Al1 As1 H1 Na1 [P6_3mc, No. 186] (under an applied pressure of 12 GPa) was studied in r2SCAN, where its change in volume equals -19.37 %.
Br1 Cs1 F2 [Pnnm, No. 58] was studied in r2SCAN (remark: without LO-TO splitting), where its highest zone-center phonon equals 449 cm⁻¹.
Lu3ScS3O4 [Amm2] was studied in N12-SX, where its theoretical smallest direct gap equals 2.923 eV.
Ca2 Si1 Sr1 [P4/mmm, No. 123] was studied in PBEsol (remark: doubtful), where its density of states within about 0.2 eV of the Fermi level equals 0.808 states/eV per atom.
Within rVV10, Hf2 Se6 Ti1 [C2/m, No. 12] is found to have a density of states within about 0.4 eV of the Fermi level of 0.233 states/eV per atom, a shear modulus (Hill average) of 14.72 GPa, a Young's modulus (Hill average) of 38.62 GPa and a Poisson's ratio (Hill average) of 0.312.
La2 O5 Sr3 Te1 [P4/mmm, No. 123] was studied in SevenNet-l3i5 (machine-learned potential) (remark: doubtful: it relaxed to a cell whose proportions differ from the given one's by over 8%), where its lowest optical phonon at the zone centre (negative if imaginary) equals -194.4 cm⁻¹.
Nb1 Pd2 Zr7 [Amm2, No. 38] was studied in PET-MAD-S 1.6 (machine-learned potential), where its elastic Debye temperature equals 256.0 K.
Within PBEsol, Nb2 Ta1 Ti1 [Pmmm, No. 47] is found to have a phonon-limited resistivity at 300 K of 33.1 μΩ cm.
Within DD-RSH-CAM, CsRbTeF6 [P3] is found to have a theoretical smallest direct gap of 9.075 eV.
Within rev-vdW-DF2, B4 Sc1 Ti1 [P6/mmm, No. 191] is found to have a formation energy of -0.99 eV per atom.
Within MACE-MPA-0 (machine-learned potential), Ce1 Co1 Fe1 P2 [I-4m2, No. 119] is found to have a volume of 14.3 Å³ per atom.
Within PET-OMAD-S (machine-learned potential), ordered Ga0.6Al0.4Bi [I-4m2, No. 119] (remark: without LO-TO splitting) is found to have a highest zone-center phonon of 286 cm⁻¹.
Within SevenNet-0 (machine-learned potential), Ca1 Ge1 Si1 Zn2 [I-4m2, No. 119] is found to have a formation energy of -0.25 eV per atom.
Within HISS, ordered Sc0.25In0.25Ga0.5N [C2/m, No. 12] is found to have a theoretical smallest direct gap of 3.892 eV.
Within sX-LDA, Bi1 Hf1 Ni1 [F-43m, No. 216] is found to have a theoretical band gap of 0.00 eV.
Within EAM (force field), Ti2AgAl3 [Cmmm] (+0.75% biaxial strain in the (010) plane) (remark: doubtful: it relaxed to a cell whose proportions differ from the given one's by over 8%) is found to have an energy relative to the unstrained cell of 0.252 meV/atom and a mean in-plane stress, positive in tension of 0.309 GPa.
Mg1 Pb1 S1 Se1 [C2/m, No. 12] was studied in PBEsol (remark: doubtful), where its mean electronic relative permittivity equals 10.23, its mean lattice thermal conductivity at 300 K equals 1.493 W/(m K), its mean lattice thermal conductivity at 300 K with a single isotope of each element equals 1.499 W/(m K) and its long-wavelength refractive index (mean over directions) equals 3.199.
ordered Mg0.2Cd0.2Zn0.6S0.2Se0.8 [Cm, No. 8] was studied in MACE-MPA-0 (machine-learned potential), where its bulk modulus equals 51 GPa.
Ge1 La2 O9 Ti2 [C2/m, No. 12] was studied in r²SCAN+D3(BJ)-ATM, where its formation energy equals -3.28 eV per atom.
In2Al5P7 [I-4m2] was studied in HISS+SOC, where its theoretical smallest direct gap equals 2.402 eV.
As2 Ge1 Zn1 [R3m, No. 160] was studied in PBEsol, where its density of states within about 0.2 eV of the Fermi level equals 0.159 states/eV per atom, its mean Fermi velocity equals 4.841 10⁵ m/s and its energy relative to the I-42d structure equals 58.59 meV/atom.
As4 Hg1 Sc4 Se1 [R3m, No. 160] (uniaxial strain ε = -3% along [11-20]) was studied in revPBE0+SOC, where its theoretical band gap equals 2.61 eV.
Ge1 Ni1 Pt2 [Fmmm, No. 69] was studied in PBEsol (remark: doubtful: the average over energy may be far from the value at the Fermi level itself, and can even change the other way), where its density of states within about 0.2 eV of the Fermi level equals 0.390 states/eV per atom.
Zr3HfCN3 [P4mm] was studied in r2SCAN, where its volume equals 12.2 Å³ per atom.